- CdCl2, sheet, +3% uniaxial strain in its plane, at right angles to a shortest lattice vector, other dimensions held: DFT-PBEsol ionization energy 7.91 eV